Calculated properties

r²SCAN+rVV10 predicts that lone indium atom on a free-standing one-layer 1T-HfSe2 membrane with one missing Se atom in the top face (remark: this method missed its lab check) has a binding energy (at its deepest site, against the free atom, positive if bound) of 2.29 eV, an energy relative to the free atom (at the transition state for passing through) of 0.72 eV, an energy relative to bulk In (at its deepest site) of 0.36 eV, an energy relative to bulk In (at the transition state for passing through) of 3.36 eV, an energy relative to an adatom on the pristine sheet (at its deepest site) of -0.12 eV and an energy relative to an adatom on the pristine sheet (at the transition state for passing through) of 2.89 eV.
ωB97X-D3(BJ) predicts that gaseous Ir(C5Me5)⁻ (quartet, anion of: (pentamethylcyclopentadienyl)iridium) has a zero-point energy of 6.013 eV.
r²SCAN+rVV10//rev-vdW-DF2 gives the (101) surface of TiSi (Pnma) (outer planes as cut: Ti/TiSi/Si/Si at depths of 0.0/1.0/1.4/2.2 Å, axes: 6.5 × 3.6 × 5.0 Å) (remark: not checked against measurements) a surface energy of 2.59 J/m².
r²SCAN+rVV10 gives polar Pca2₁ orthorhombic HfO2 (film orientation (111), biaxial strain -2%, domain state: single, tensor axes: 1 = long axis, 3 = P direction from the fluorite reference) (remark: not checked against measurements) a piezoelectric constant e33 of -1.75 C/m², a piezoelectric constant e31 of -1.20 C/m², a piezoelectric constant e32 of -1.52 C/m², a piezoelectric constant e15 of -0.14 C/m² and a piezoelectric constant e24 of 0.69 C/m².
optB88-vdW//r²SCAN+rVV10 gives the reaction [C2H3O2]* + Hf(NMe2)4 → NMe2* + [C2H3O2]Hf(NMe2)3* (Hf(NMe2)4 = tetrakis(dimethylamido)hafnium) at a full inhibitor layer of acetic acid (bound by AcOH → C2H3O2* + ½ H2; 7.6 per nm²), less one molecule per cell, on bare ruthenium(0001) (1.57 nm² supercell) (remark: not checked against measurements) a transition-state energy (relative to the separated reactants) of 1.48 eV and an activation barrier (from the adsorbed state) of 2.27 eV.
r2SCAN gives an O atom (bonded to 1 In and 3 Zn; 3.30 Å from the defect) at interstitial H (charge -1; as a hydroxyl; nearest metals Ga at 2.4 Å, Zn at 2.6 Å, In at 2.8 Å, Ga at 3.1 Å and Zn at 3.3 Å) in InGaZnO4 in the amorphous state (remark: such values missed their lab check; a learned potential made the glass; metals trap two of the electrons, and in HSE06 such forms are almost never as stable as charge +1; includes a lasting rearrangement of the glass) a quadrupole coupling C_Q of ¹⁷O of -1.75 MHz and a field-gradient asymmetry η of 0.57.
HSE06 on r²SCAN geometries predicts that an In atom (bonded to 5 O at 2.03 to 2.45 Å) in amorphous In-Ga-Zn oxide (In:Ga:Zn = 1:1:2) (defect-free, quenched sample 6) (remark: such values missed their lab check, which had only other elements; a learned potential made the glass) has a quadrupole coupling C_Q of ¹¹⁵In of -263 MHz.
PBE0-D3(BJ)//ωB97X-D3(BJ) predicts that the gas-phase oxidative addition RhCp + HI → RhHCpI (remark: the same calculation in ωB97M-V missed its lab check on transition metals' reaction enthalpies) has a reaction enthalpy at 298 K of -227.6 kJ/mol.
HSE06-D3(BJ)//r²SCAN+rVV10 predicts that the etch step (*Si)2(*SiF)SiF → (*Si)2SiF2 + *Si (F moving from its neighbour; once the site has reacted with 1 F2) on clean Si(100) p(2×2) with asymmetric dimers (1.18 nm² surface cell) (remark: not checked against measurements; other bonds change too) has a reaction energy (to the product, at the best site found) of 1.47 eV.
transition-state theory on optB88-vdW//r²SCAN+rVV10 gives the reaction MoO2Cl2 → MoO2Cl* + Cl* at a full inhibitor layer of butanethiol (bound by BuSH → C4H9* + S* + ½ H2; 2.7 per nm²) on bare W(110) (1.48 nm² cell, gas at 10 Pa) (remark: not checked against measurements; from a constrained structure, not a true saddle; the adsorbed precursor is ionized, so this holds only at about one per cell; the inhibitors move aside, over an unknown barrier; the top may be a constrained point on the way into the layer; with estimated vibrations) a log10 of the net rate per site in s⁻¹, ignoring competing reactions (250 °C) of -1.2, a log10 of the net rate per site in s⁻¹, ignoring competing reactions (400 °C) of -1.1 and a log10 of the net rate per site in s⁻¹, ignoring competing reactions (550 °C) of -1.3.
ωB97M(2)//PBE0-D3(BJ) gives the gas-phase reaction TaEt5 + HF → TaEt4F + C2H6 a reaction enthalpy at 298 K of -212.3 kJ/mol.
r2SCAN gives a nearest-neighbor B_Si–B_Si pair in quartz (SiO2) (P3221, No. 154) (most stable configuration of each charge state) (remark: the pair may not be bound; not checked against measurements) a lowest principal value of the elastic dipole (positive if it expands the crystal) (charge -2, Fermi level at the valence band top) of -9.2 eV, a middle principal value of the elastic dipole (positive if it expands the crystal) (charge -2, Fermi level at the valence band top) of -7.3 eV and a highest principal value of the elastic dipole (positive if it expands the crystal) (charge -2, Fermi level at the valence band top) of -3.7 eV.
r²SCAN+rVV10//rev-vdW-DF2 predicts that the (010) surface of NiSi (Pnma) (axes: 5.2 × 3.4 × 5.6 Å) (remark: not checked against measurements) has a work function of 4.93 eV. Experimentally, NiSi (Pnma) has a work function of 4.84 eV.
r2SCAN gives H_i at the a-SiO2/a-InGaZnO4 interface (model no. 2) (d = 3.5 Å from interface 2 into a-InGaZnO4, bonding: 1 O (q = +1), 1 Ga + 1 In (q = -1)) (remark: one site in one model; not converged with the cell's size; a charge may be bound only by the small cell; its depth differs with its charge; the same calculation in HSE06 missed its lab check) an effective correlation energy U (charge 0) of -4.74 eV.
PBE0-D3(BJ) gives the gas-phase reaction SiI2(CH3)2 → SiI2CH2 + CH4 (remark: the same calculation in ωB97M-V missed its lab check on main-group barriers) an activation enthalpy at 298 K (one step) of 371.5 kJ/mol and an activation entropy at 298 K and 1 bar (one step) of 7 J/(mol K).
ωB97M-V/SMD//B3LYP-D4 with no outer waters predicts that the aqueous conversion of [Y(SO4)(H2O)7]⁺ (square antiprismatic, singlet, ligand bound by 1 sulfuryl O) to [Y(SO4)(H2O)6]⁺ (square antiprismatic, singlet, ligand bound by 2 sulfuryl O) (balanced by liquid water; ligand, in any protonation state: sulfate) (remark: not checked against measurements) has a standard Gibbs energy change at 25 °C of -1.8 kJ/mol.
PBEsol with spin–orbit coupling + Boltzmann transport predicts that Cl/OsAl(110), CsCl-type substrate, one adsorbed Cl atom per cell (surface cell area 102 Å²) (remark: the same calculation in r2SCAN missed its lab check on pure metals; the bare face reconstructs in this cell) has a diffuseness 1 - p of electron scattering (share of drift momentum lost, 0 if specular) of 0.606, an added resistivity times thickness per surface of a thick film (averaged over current directions) of 7.04 μΩ cm nm, an added resistivity times thickness per surface of a thick film (current along [001]) of 4.86 μΩ cm nm, an added resistivity times thickness per surface of a thick film (current along [1-10]) of 9.21 μΩ cm nm, a diffuse-scattering cross-section per defect of 13.4 Å² and a rise in resistivity times thickness over the clean surface's, scaled to one defect per nm² of 1.56 μΩ cm nm.
LAK on r²SCAN geometries predicts that an O atom (bonded to 2 In and 1 Zn; 3.83 Å from the defect) at interstitial H (charge -1; as H on metal; nearest metals Zn at 1.7 Å, In at 2.0 Å, In at 2.6 Å, Zn at 3.0 Å and Ga at 3.1 Å) in amorphous In-Ga-Zn oxide (In:Ga:Zn = 5:1:6) (remark: such values missed their lab check; a learned potential made the glass; usually not the lowest form at this charge) has a quadrupole coupling C_Q of ¹⁷O of 5.30 MHz.
PBE0-D3(BJ)//ωB97X-D3(BJ) predicts that the gas-phase dissociative ionization e⁻ + Sn(OH)2 → Sn(OH)⁺ + OH + 2 e⁻ (remark: not checked against measurements) has a thermochemical threshold energy at 0 K of 10.72 eV.
transition-state theory with Eckart tunneling on PW6B95-D3(BJ)//ωB97X-D3(BJ) (ωB97X-V for some structures) gives the gas-phase reaction MoOF4 + SiF(OSiH3)3 → Mo(OSi(OSiH3)3)F5 (second reactant: a molecular model of a fluoride; surface modeled: silica) (remark: not checked against measurements) a log10 of the rate constant in cm³ molecule⁻¹ s⁻¹ (100 °C, high-pressure limit) of -32.2, a log10 of the rate constant in cm³ molecule⁻¹ s⁻¹ (200 °C, high-pressure limit) of -28.8, a log10 of the rate constant in cm³ molecule⁻¹ s⁻¹ (300 °C, high-pressure limit) of -26.5 and a log10 of the rate constant in cm³ molecule⁻¹ s⁻¹ (400 °C, high-pressure limit) of -24.9.
PBEsol gives 12.5% Ce-substituted polar orthorhombic ZrO2 (Pca21) with layer-by-layer dopant filling of adjacent cation planes normal to b (unstressed, Zr28Ce4O64 simulation cell, polarization switching of 32 f.u. along the lowest unconstrained path identified) (remark: not checked against measurements) a switching barrier of 15.2 meV per formula unit.
DD-PBE0 on r²SCAN geometries predicts that one Sb interstitial in FSG (SiOF) with 7% F (defect charge +3, EF at mid-gap, mean over cells (lowest-energy site in each)) (remark: not checked against measurements; the glass is a bond-switching model) has a solution energy (against a free Sb atom) of 4.06 eV.
r²SCAN+rVV10 with HSE06 band edges gives Na_i in zinc-blende InP (F-43m, No. 216) (best-case growth conditions for incorporation, μ_Na = -0.6 eV with the elemental standard state as zero) (remark: a lower state may be missing; not checked against measurements) a formation energy with Fermi level at valence band top (charge +1) of -0.19 eV and a formation energy with Fermi level in mid gap of 0.52 eV.
B2GP-PLYP-D3(BJ)//ωB97X-D3(BJ) gives the gas-phase ion-pair formation e⁻ + PH(CF3) → P(CF3)⁺ (rearranged) + H⁻ + e⁻ (remark: not checked against measurements) a thermochemical threshold energy at 0 K of 10.87 eV.
transition-state theory on r²SCAN+rVV10 gives a single Ru adatom on one layer of pseudomorphic Pd on Mo(110) (remark: not checked against measurements; the added element's arrangement is assumed) a rate per path of hopping in the easiest direction (25 °C) of 70000 s⁻¹, a rate per path of hopping in the easiest direction (100 °C) of 2.4e+06 s⁻¹, a rate per path of hopping in the easiest direction (250 °C) of 1.3e+08 s⁻¹ and a rate per path of hopping in the easiest direction (400 °C) of 1.2e+09 s⁻¹.
PBE0-D3(BJ) predicts that the gas-phase reaction Ti(iPr)(OMe)3 → TiH(OMe)3 + propene (remark: not checked against measurements) has an activation enthalpy at 298 K (one step) of 147.6 kJ/mol and an activation entropy at 298 K and 1 bar (one step) of -18 J/(mol K).
r2SCAN predicts that a nearest-neighbor O_i–O_i pair in β-Ga2O3 (in the q = -2 charge state) (remark: such values missed their lab check, which had only other elements) has an initial-state Ga 2p binding-energy shift from the perfect crystal (mean over 2 atoms 2.3 Å from the defect's centre) of -0.95 eV, an initial-state Ga 2p binding-energy shift from the perfect crystal (mean over 2 atoms 2.4 Å from the defect's centre) of -0.38 eV and an initial-state Ga 2p binding-energy shift from the perfect crystal (mean over 2 atoms 3.0 Å from the defect's centre) of -0.56 eV.
r2SCAN gives yttrium aluminum germanide (Y2AlGe3) (Pnma, No. 62) (at the r2SCAN equilibrium geometry, lattice constants ordered b < a < c) a product ρλ of resistivity and mean free path (constant mean free path, along a) of 15.6 ×10⁻¹⁶ Ω m², a product ρλ of resistivity and mean free path (constant mean free path, along b) of 43.1 ×10⁻¹⁶ Ω m², a product ρλ of resistivity and mean free path (constant mean free path, along c) of 54.5 ×10⁻¹⁶ Ω m² and a product ρλ of resistivity and mean free path (constant mean free path, from the conductivity's mean over directions) of 28.4 ×10⁻¹⁶ Ω m².
ωB97M-V//ωB97X-D3(BJ) gives the gas-phase ligand exchange Ta((CH3)3CN)(N(CH3)2)3 + Si2H6 → TaH((CH3)3CN)(N(CH3)2)2 + CH3N(CH3)SiH2SiH3 (remark: not checked against measurements; the saddle lies below the separated products) an activation enthalpy at 298 K (from separated reactants, singlet path) of 25.9 kJ/mol.
HISS gives one added water molecule (whole or as two hydroxyls) in amorphous In-Zn oxide (In:Zn = 1:5) (mean over sites beside voids, Fermi level at the conduction band minimum, against water vapour) (remark: a learned potential made the glass; not checked against measurements, and a related check on crystals missed; without dispersion) a formation energy (charge 0, as two hydroxyls) of -1.26 eV and a formation energy (charge 0, as a whole molecule) of -0.24 eV.
ωB97X-D3(BJ) gives the transition state of the gas-phase protolysis Mo(CH2CHCH2)Cp(CO)2 + HI → MoCpI(CO)2 + CH3CHCH2 (on the S = 0 spin surface) a Mo-C distance (breaking bond) of 2.17 Å, a Mo-C Mayer bond order (breaking bond) of 1.82, a H-I distance (breaking bond) of 2.03 Å, a H-I Mayer bond order (breaking bond) of 0.52, a Mo-I distance (forming bond) of 3.98 Å and a Mo-I Mayer bond order (forming bond) of 0.11.
r²SCAN+rVV10 predicts that a free-standing (0001) film of 6 cation layers cut from wurtzite (P63mc) ZnO (2×2 cell, with 2 × (NH2⁻ added on the positive face and H⁺ added on the negative face) per 36 Å² cell) (remark: not checked against measurements; rough, as the bare film leaves this phase) has an energy change from the bare film (per pair of charges put on the faces, taking up NH3, negative if favorable) of -2.449 eV.